rev-vdW-DF2 run on Al(CH3)3* → Al(CH3)2* + CH3* on Al-terminated θ-CuAl2(001) finished: d_TS(Al-C), breaking bond = 2.66 Å, abs(ν_imag) at the TS, rigid slab = 103 cm-1, net Bader charge on the adsorbate in the activated complex = -0.43 e, ΔZPE‡ (forward) = 0.01 eV
r2SCAN+rVV10 on r2SCAN geometries run on single interstitial Co atom in a-Al2O3, total charge +2, sample mean over the set of cells (remark: not checked against measurements; a learned potential made the glass) finished: E_m (10 Å, from lowest-energy site) = 2.74 eV
rev-vdW-DF2 run on solid Co(iPr-amd)2, molecular crystal, SG C2/c, 2 f.u./primitive cell, disordered structure treated as ordered finished: Co-N bond length (avg.) = 1.994 Å, shortest non-bonded C...H distance between molecules = 2.62 Å, min. intermol. H-H dist. = 2.18 Å, shortest non-bonded N...H distance between molecules = 2.92 Å
r2SCAN+rVV10 run on rutile-phase TiO2 with 1 substitutional Zr on the Ti sublattice per 8-formula-unit supercell, (110) film at -2% biaxial strain, space group Imm2 (remark: not checked against measurements; for one orientation of the dopants) finished: strain energy with respect to the stress-free structure = 40.1 meV per formula unit, average in-plane normal stress (positive in tension) = -11.0 GPa
LAK + Boltzmann transport with a constant mean free path run on orthorhombic Au2Sr (Imma), r2SCAN-optimized geometry with lattice parameters a < b < c (remark: the same calculation in r2SCAN missed its lab check) finished: weak-field ordinary Hall coefficient at 295 K with the magnetic field along the a axis = -3.96 ×10⁻¹⁰ m³/C, ordinary low-field Hall coefficient R_H for B ∥ b at 295 K (negative for electrons) = -1.82 ×10⁻¹⁰ m³/C, weak-field ordinary Hall constant at 295 K for a c-axis field (positive if hole-like) = -4.23 ×10⁻¹⁰ m³/C, directional mean of the ordinary Hall coefficient for ω_cτ ≪ 1 at 295 K (R_H < 0 for electrons) = -3.34 ×10⁻¹⁰ m³/C
r2SCAN with semicore states run on amorphous In-Ga-Zn-O (In:Ga:Zn = 5:1:6), O atom (bonded to 2 In and 2 Zn at 2.10 to 2.24 Å), non-defective cell, melt-quench realization 2 (remark: such values missed their lab check; a learned potential made the glass) finished: ¹⁷O NMR quadrupolar coupling parameter C_Q = 2.03 MHz
rev-vdW-DF2 run on Al(C2H5)3Cl(ads) on RhAl(110) with Al/Rh termination finished: shortest adsorbate-to-substrate C–Rh bond distance = 2.21 Å, shortest adsorbate-to-substrate Cl–Rh bond distance = 2.60 Å, length of the longest Al-C bond within the adsorbed species = 2.46 Å, longest carbon-carbon bond length in the adsorbate = 1.54 Å, length of the Al–Cl bond in the adsorbed state = 2.25 Å
DFT-r2SCAN run on amorphous In-Ga-Zn-O (In:Ga:Zn = 2:2:1), H atom (of a hydroxyl; nearest O at 0.973 and 2.05 Å; its O has Ga at 1.86 Å (which has 4 O), In at 2.31 Å (6 O), Zn at 2.39 Å (5 O)) at interstitial H (charge +1; as a hydroxyl; nearest metals Ga at 2.4 Å, In at 2.5 Å, Zn at 2.8 Å, Ga at 2.9 Å and In at 3.4 Å) (remark: such values missed their lab check, which had only other elements; a learned potential made the glass) finished: nuclear quadrupole coupling constant C_Q of ²H = 0.275 MHz, asymmetry parameter of the nuclear quadrupole interaction = 0.05
DFT-HSE06 run on a Si vacancy near the interface of Si3N4 on Si(001), 3.8 Å into the Si from interface 2, at a site bonded to 4 Si, Fermi level at the VBM of Si, against Si (remark: one site in one model; a nearby site is lower; a lower state of another sort isn't counted; includes a wider rearrangement of the stack; not converged with the cell's size; not checked against measurements) finished: formation energy for a defect charge of +2 = 3.60 eV
optB88-vdW//rev-vdW-DF2 run on reaction WO(Cp)* → WO* + (Cp)* on W(110) (remark: this method puts whole depositions too far uphill) finished: energy of reaction with all species adsorbed separately = 0.51 eV
rev-vdW-DF2 run on CF2C(O)CHC(CF)O adsorbed on Cu(111) finished: Bader charge on the adsorbate (net) = -1.30 e, change in work function due to adsorption of one adsorbate per 1.41 nm² = 0.87 eV, harmonic ν_max of the adsorbate = 3039 cm-1
HSE06+D3(BJ)//r2SCAN+rVV10 run on a 6-atom Ir cluster on monolayer h-BN, unreacted with the surface (remark: the same calculation in r2SCAN+rVV10 missed its lab check; the flat form isn't level) finished: energy of the heaped or upright form less the flat-lying form = -2.31 eV
scalar-relativistic LDA run on an isolated pair of neutral K and In atoms, lowest electronic state found, relative to the separate atoms (remark: not checked against measurements) finished: interaction energy at a separation of 0.6 Å = 965.9 eV, interaction energy at a separation of 0.7 Å = 565.2 eV, interaction energy at a separation of 0.8 Å = 342.0 eV, interaction energy at a separation of 0.9 Å = 217.5 eV, interaction energy at a separation of 1 Å = 144.0 eV, interaction energy at a separation of 1.1 Å = 97.69 eV
ωB97M-V/C-PCM//B3LYP-D4 run on Ge–Ge oxidation in Ge(GeH3)F2–GeH3 (Ge cluster model) by CH3CO3H(aq), stepwise oxidation mechanism, 3 additional explicit waters, etchant concentration 1 mol/L (remark: this method missed its lab check) finished: complexation free energy at 25 °C (reactant complex minus separated reactants) = 21.1 kJ/mol, ΔG of the adduct intermediate with respect to the separate reactants at 25 °C = 53.5 kJ/mol, Gibbs free energy change from the free reactants to the second transition state (Ge–O bond forms as the Ge–Ge and O–O bonds break) at 25 °C = 122.4 kJ/mol, G_rel of the product complex (25 °C, reference: infinitely separated reactants) = -343.1 kJ/mol
DFT-r2SCAN run on interstitial O in amorphous In-Zn oxide (In:Zn = 1:5), at a site where it rests at charge 0 as a peroxide ion, with O bonded to In at 2.19 Å, Zn at 2.32 Å, and O bonded to Zn at 1.99 Å, Zn at 2.02 Å, In at 2.34 Å (remark: a learned potential made the glass; not checked against measurements, and a related check on crystals missed; a single hole may be bound too weakly; one site in one model; includes a lasting rearrangement of the glass; the holes would rather be in the valence band) finished: transition level ε(0/−1) measured down from the CBM = 0.98 eV, transition level ε(0/−1) measured from the VBM = -0.06 eV
DFT-HSE06 run on holes self-trapped as a peroxide in the +2 charge state in amorphous indium gallium oxide (In:Ga atomic ratio 2:1), localized within a few Å of an O site at the valence band maximum, originally coordinated by three In at 2.02, 2.07 and 2.14 Å (remark: a learned potential made the glass; not checked against measurements, and a related check on crystals missed; one site in one model) finished: transition level ε(+2/0) measured down from the CBM = 1.40 eV, transition level ε(+2/0) measured from the VBM = 1.13 eV